germanium-doped Hf<sub>0.5</sub>Zr<sub>0.5</sub>O<sub>2</sub> in the polar Pca2_1 phase, Ge on 6.25% of cation sites, (001) film, -3% biaxial strain, Hf<sub>15</sub>Zr<sub>15</sub>Ge<sub>2</sub>O<sub>64</sub> SQS cell, single domain, axis 1 = long axis, axis 3 ∥ P (fluorite reference)
functional: DFT (r2SCAN)
remark: not checked against measurements; functionals disagree widely
piezoelectric constant d33,f of a clamped film (along its normal): -0.69 pm/V

polar orthorhombic ZrO<sub>2</sub> (space group 29) with cation-site Al at 6.25% and compensating O vacancies on 1.56% of the O sublattice, (001) film, 0% biaxial strain, Zr<sub>30</sub>Al<sub>2</sub>O<sub>63</sub> SQS cell, single domain, axis 1 = long axis, axis 3 ∥ P (fluorite reference)
functional: DFT-PBEsol
remark: not checked against measurements
piezoelectric constant d33,f of a clamped film (along its normal): -4.56 pm/V

polar orthorhombic (Pca21) HfO2 with Al on 6.25% of the cation sites and compensating vacancies on 1.56% of the O sites, (001) film at 0% biaxial strain, one quasi-random Hf30Al2O63 cell, single domain, axis 1 the long one and 3 along the polarization as counted from fluorite
functional: DFT (r2SCAN)
remark: not checked against measurements
piezoelectric constant d33,f of a clamped film (along its normal): -3.02 pm/V

Al- and F-doped o-HfO<sub>2</sub> (Pca2₁), Al on 12.5% of cation sites and F on 6.25% of anion sites, no applied stress, random alloy modelled by one Hf<sub>28</sub>Al<sub>4</sub>O<sub>60</sub>F<sub>4</sub> SQS, single-domain, axis convention: 1 the longest axis, 3 parallel to P on the fluorite-referenced branch
functional: DFT (LDA)
remark: not checked against measurements; a more distorted form of the stress-free polar phase is lower
piezoelectric constant d33,f of a clamped film (along c): -3.57 pm/V

silicon-doped Hf<sub>0.5</sub>Zr<sub>0.5</sub>O<sub>2</sub> in the polar Pca2_1 phase, Si on 6.25% of cation sites, (111) film, -1% biaxial strain, Hf<sub>15</sub>Zr<sub>15</sub>Si<sub>2</sub>O<sub>64</sub> SQS cell, single domain, axis 1 = long axis, axis 3 ∥ P (fluorite reference)
functional: DFT (r2SCAN)
remark: not checked against measurements
piezoelectric constant d33,f of a clamped film (along its normal): -8.45 pm/V

polar orthorhombic ZrO<sub>2</sub> (space group 29) with cation-site Y at 12.5% and compensating O vacancies on 3.12% of the O sublattice, (001) film, +2% biaxial strain, Zr<sub>28</sub>Y<sub>4</sub>O<sub>62</sub> SQS cell, single domain, axis 1 = long axis, axis 3 ∥ P (fluorite reference)
functional: DFT (r2SCAN)
remark: not checked against measurements; a more distorted form of the stress-free polar phase is lower
piezoelectric constant d33,f of a clamped film (along its normal): -4.92 pm/V

wurtzite AlN with In on 16.7% of the cation sites, (0001) film at -3% biaxial strain, one quasi-random Al40In8N48 cell, single domain
functional: DFT-PBEsol
remark: the same calculation in r2SCAN+rVV10 missed its lab check
piezoelectric constant d33,f of a clamped film (along its normal): 2.26 pm/V

polar orthorhombic Hf<sub>0.5</sub>Zr<sub>0.5</sub>O<sub>2</sub> (space group 29) with cation-site Al at 6.25% and compensating O vacancies on 1.56% of the O sublattice, (001) film, -3% biaxial strain, Hf<sub>15</sub>Zr<sub>15</sub>Al<sub>2</sub>O<sub>63</sub> SQS cell, single domain, axis 1 = long axis, axis 3 ∥ P (fluorite reference)
functional: r2SCAN+rVV10
remark: not checked against measurements
piezoelectric constant d33,f of a clamped film (along its normal): -0.51 pm/V

cerium-doped Hf<sub>0.5</sub>Zr<sub>0.5</sub>O<sub>2</sub> in the polar Pca2_1 phase, Ce on 12.5% of cation sites, (001) film, 0% biaxial strain, Hf<sub>14</sub>Zr<sub>14</sub>Ce<sub>4</sub>O<sub>64</sub> SQS cell, single domain, axis 1 = long axis, axis 3 ∥ P (fluorite reference)
functional: DFT (r2SCAN)
remark: not checked against measurements
piezoelectric constant d33,f of a clamped film (along its normal): -3.85 pm/V

polar orthorhombic (Pca21) ZrO2 with Sc on 6.25% of the cation sites and compensating vacancies on 1.56% of the O sites, (001) film at -1% biaxial strain, one quasi-random Zr30Sc2O63 cell, single domain, axis 1 the long one and 3 along the polarization as counted from fluorite
functional: DFT (LDA)
remark: not checked against measurements
piezoelectric constant d33,f of a clamped film (along its normal): -3.22 pm/V

Pca21-phase HfO<sub>2</sub> doped with 12.5% La and 6.25% Ti (cation-site basis) and containing 3.12% compensating O vacancies (O-site basis), no applied stress, random alloy modelled by one Hf<sub>26</sub>La<sub>4</sub>Ti<sub>2</sub>O<sub>62</sub> SQS, single-domain, axis convention: 1 the longest axis, 3 parallel to P on the fluorite-referenced branch
functional: DFT (LDA)
remark: not checked against measurements; the polar phase is strongly distorted; functionals disagree widely
piezoelectric constant d33,f of a clamped film (along c): -1.43 pm/V

polar orthorhombic (Pca21) HfO2 with Sc on 6.25% of the cation sites and compensating vacancies on 1.56% of the O sites, (111) film at +3% biaxial strain, one quasi-random Hf30Sc2O63 cell, single domain, axis 1 the long one and 3 along the polarization as counted from fluorite
functional: DFT (r2SCAN)
remark: not checked against measurements; functionals disagree widely
piezoelectric constant d33,f of a clamped film (along its normal): 1.11 pm/V